{"formula": "pristine (0001) facet of α-phase Al₂O₃", "case": "F atom (bonded to Cl, and to Al of the surface) of intact adsorbed ClF3, adsorbed at an areal density of 0.73/nm²", "xc": "r2SCAN ΔSCF on r2SCAN+rVV10 geometries", "remark": "its lab check passed, but had no case like this; at best metastable, as a reacted form is lower; less sure, as electrons probably drifted into a level that the hole pulls down", "F 1s XPS binding energy referred to the vacuum level of the surface before adsorption and calibrated to a single measured peak [eV]": 691.33}
{"formula": "Si(100)-p(2×2) (clean, buckled dimers)", "case": "F atom (bonded to Si of the surface; F-surface Si 1.60 Å) of reacted NF3 (split into N (on Si) and 3 × F (on Si)), adsorbed at an areal density of 0.85/nm²", "xc": "HSE06 ΔSCF on r2SCAN+rVV10 geometries", "remark": "other products may be lower", "F 1s XPS binding energy referred to the vacuum level of the surface before adsorption and calibrated to a single measured peak [eV]": 690.34}
{"formula": "TMS-functionalized α-cristobalite SiO₂(101) with 2.4 O-TMS and 2.4 OH per nm²", "case": "F atom (in C4F6; bonded to C; F-C 1.38 Å; one of 3 alike) of reacted hexafluorobutadiene (turned into C5H3F6 (with CH3 from the slab, on Si)), adsorbed at an areal density of 0.61/nm²", "xc": "PBEsol ΔSCF on r2SCAN+rVV10 geometries", "remark": "its lab check passed, but had no case like this; one of several forms of this termination; other products may be lower", "F 1s XPS binding energy referred to the vacuum level of the surface before adsorption and calibrated to a single measured peak [eV]": 691.62}
{"formula": "amorphous Si3N4 with 4.3 NH2 and 4.3 NH per nm²", "case": "F atom (in C2F3O2; bonded to C; one of 3 alike) of reacted CF3COOH (split into C2F3O2 (on Si) and H (on N)), coverage 0.86 per nm²", "xc": "r2SCAN ΔSCF on r2SCAN+rVV10 geometries", "remark": "its lab check passed, but had no case like this; one small patch, and a learned potential made the glass; the surface is metastable, as it has a lower form; other products may be lower", "F 1s XPS binding energy referred to the vacuum level of the surface before adsorption and calibrated to a single measured peak [eV]": 692.88}
{"formula": "fluorinated monoclinic HfO₂(1̄11) surface (18.3 F/nm²)", "case": "surface F atom (bonded to 2 Hf; 0.3 Å below the adsorbate-free surface's top heavy atom; one of 3 alike) beside intact adsorbed SiMe3(NMe2), adsorbed at an areal density of 0.76/nm²", "xc": "r2SCAN ΔSCF on r2SCAN+rVV10 geometries", "remark": "its lab check passed, but had no case like this; the surface is metastable, as it has a lower form; a bond of the surface opens", "F 1s XPS binding energy referred to the vacuum level of the surface before adsorption and calibrated to a single measured peak [eV]": 692.68}
{"formula": "(2×2)-O_hcp/Ru(0001) at θ_O = 0.25", "case": "F atom (bonded to B; one of 2 alike) of intact adsorbed BF3, adsorbed at an areal density of 0.99/nm²", "xc": "RPBE ΔSCF on r2SCAN+rVV10 geometries", "remark": "its lab check passed, but had no case like this", "F 1s binding energy (referenced to the Fermi level, calibrated to one measured line) [eV]": 685.26}
{"formula": "bare, unpassivated NiSi(010) (space group No. 62, Pnma setting, b shortest)", "case": "F atom (in CF; bonded to C) of reacted CF2 (split into CF (on Ni and Si) and F (on Si)), adsorbed at an areal density of 0.89/nm²", "xc": "RPBE ΔSCF on r2SCAN+rVV10 geometries", "remark": "its lab check passed, but had no case like this; the thin slab distorts; the surface is metastable, as it has a lower form; other products may be lower", "F 1s binding energy (referenced to the Fermi level, calibrated to one measured line) [eV]": 685.12}
{"formula": "pristine molybdenum (110) substrate", "case": "F atom (bonded to Hf) of intact adsorbed HfF4, adsorbed at an areal density of 0.89/nm²", "xc": "PBEsol ΔSCF on r2SCAN+rVV10 geometries", "remark": "its lab check passed, but had no case like this", "F 1s binding energy (referenced to the Fermi level, calibrated to one measured line) [eV]": 684.64}